First-principles data

We ran DFT (r2SCAN) on an O atom (bonded to 2 Ga and 1 Zn; to 2 Ga and 2 Zn without the defect; 2.65 Å from the defect) at an O vacancy holding one H (charge -1; as H on metal; the missing O was bonded to 2 In, 1 Ga and 1 Zn; nearest metals In at 1.3 Å, In at 2.1 Å, Ga at 2.3 Å, Zn at 2.7 Å and Ga at 3.4 Å) in amorphous InGaZnO$_4$ cooled from the melt at 3 K/ps (remark: such values missed their lab check; a learned potential made the glass; metals trap two of the electrons, and in HSE06 such forms are almost never as stable as charge +1) and found that its quadrupole coupling C_Q of ¹⁷O is 4.68 MHz and its field-gradient asymmetry η is 0.34.
We ran HSE06 ΔSCF on r2SCAN+rVV10 geometries on a surface Hf atom (bonded to 6 O; 0.9 Å below the adsorbate-free surface's top heavy atom) beside reacted SiH4 (split into SiH3 (on Hf and O) and H (on Hf)) on bare (001) surface of monoclinic HfO$_2$ (coverage 0.95 per nm²) (remark: its lab check passed, but had no case like this; the surface is metastable, as it has a lower form; other products may be lower; less sure for a transition metal in a compound) and found that its core-level Hf 4f7/2 binding-energy shift (relative to the substrate's own line) is 0.01 eV.
When F impurity replacing O at the 180° DW on (010) in the polar o-phase (Pca2_1) of HfO$_2$ (with the tetragonal pattern reversed and the polar layers in register, which is locally Pbca, charge +1, defect at (0.25, 0.25, 0.25) of the non-polar parent's cell, 4-fold O site, one defect per 53 Å² of wall, wall moving with oxygen crossing the cation plane) is calculated with r2SCAN on r2SCAN+rVV10 geometries (remark: not checked against measurements; uncorrected for its images' field, which can attract the wall), the barrier for the wall to step through the defect (easier direction) is 0.957 eV, the barrier for the wall to step through the defect (harder direction) is 0.989 eV, the highest overall climb for the wall to pass the defect (easier direction) is 1.005 eV and the highest overall climb for the wall to pass the defect (harder direction) is 1.005 eV.
When gaseous TeHMe (name: hydrido(methyl)tellurium) is calculated with r2SCAN-D4//ωB97X-D3(BJ) (remark: not checked against measurements; the ion is at best metastable), the adiabatic electron affinity (the anion is in loosely held pieces) is 0.06 eV and the anion vertical detachment energy (the anion is in loosely held pieces) is 2.09 eV.
When the reaction In* + 3 F* + 3 Si(CH3)3(OCH3)(g) → In vacancy + In(OCH3)3(g) + 3 SiF(CH3)3(g) at a top In atom (originally bonded to 3 O and 3 F) on fluorinated bixbyite In2O3(111), with 3.4 F per nm² (1.78 nm² cell) is calculated with RPBE//r2SCAN+rVV10 (remark: r2SCAN+rVV10 missed its lab check on which materials etch), the overall reaction energy per atom removed is 3.19 eV.
When EtSH adsorbed on α-quartz SiO2(0001) with 9.7 geminal silanols per nm² (coverage 0.70 per nm², intact) is calculated with rev-vdW-DF2//r2SCAN+rVV10 (remark: the same calculation in r2SCAN+rVV10 missed its lab check), the adsorption energy (negative if bound) is -0.39 eV.
When scission of surface-bound WO$_2$(CH$_3$)Cl into surface-bound WO$_2$Cl and CH$_3$ on W(110) is calculated with optB88-vdW//rev-vdW-DF2 (remark: the same calculation in rev-vdW-DF2 missed its lab check; an earlier saddle may be higher; the saddle is mainly another motion than the bond's breaking), the activation barrier from the adsorbed reactant is 0.49 eV.
When the step along the [1-210] direction, of the type produced by an offcut toward (10-10), on the (10-11)-oriented surface of hexagonal ruthenium metal (Ru) [P6$_3$/mmc] (unreconstructed, terrace ending in a close pair of planes, one layer high, from the vicinal (30-32) surface with terraces 13.4 Å wide, second lowest-energy edge termination in PBEsol, whose least coordinated atom is Ru with 6 neighbours) is calculated with DFT (PBEsol), the lowering of the step energy by relaxation (per period) is 81 meV, the number of missing neighbours per period (within 3.15 Å, beyond the terraces') is 2.62, the step period is 2.69 Å and the step height is 2.04 Å.
When Si$_{0.5}$Ge$_{0.5}$(100)-(2×1) with H-capped dimers (one H per dimer atom) and adsorbed SF$_6$ (coverage 0.82 per nm², intact) is calculated with r2SCAN+rVV10 (remark: not checked against measurements; one random arrangement of the alloy; at best metastable, as a reacted form is lower in r2SCAN+rVV10), the adsorption energy (negative if bound) is -0.25 eV.
When a single Ir adatom on Rh(111) under 1.5% of biaxial tension is calculated with transition-state theory on PBEsol (remark: not checked against measurements; functionals disagree on its spin), the rate per path of hopping in the easiest direction (25 °C) is 1e+07 s⁻¹, the rate per path of hopping in the easiest direction (100 °C) is 1.3e+08 s⁻¹, the rate per path of hopping in the easiest direction (250 °C) is 2.2e+09 s⁻¹ and the rate per path of hopping in the easiest direction (400 °C) is 1.1e+10 s⁻¹.
We ran RPBE//r2SCAN+rVV10 on the reaction Si3H8(g) → SiH(SiH3)2* + H* (dissociative adsorption) at two bonded surface atoms (bare Si and bare Si) on otherwise H-saturated Si(110) (1.25 nm² cell) (remark: r2SCAN+rVV10 missed its lab check on barriers) and found that its activation barrier (from the adsorbed state) is 0.31 eV, its transition-state energy (relative to the separated reactants) is 0.56 eV, its reverse barrier is 2.08 eV and its overall barrier (largest rise from any state to a later one) is 0.56 eV.
When the reaction Ge2H6(g) → GeH3* + GeH3* (dissociative adsorption; the two halves go to the two atoms of one dimer) at whichever two nearby dimer atoms give the lowest path (bare Ge and bare Ge) on clean strained Ge(001)-(2×1), ε$_∥$ = +1.5% (2.64 nm² cell) is calculated with rev-vdW-DF2//r2SCAN+rVV10 (remark: not checked against measurements), the adsorption energy before reaction (negative if bound) is -0.51 eV and the reaction energy (from the separated reactants to the product) is -1.62 eV.